Computed values

r2SCAN predicts that AlSi29C29N in #157 has a ΔE_f of -0.3 eV atom⁻¹. r2SCAN predicts that LiSrAlN2 in #14 has a ΔE_f of -1.1 eV atom⁻¹.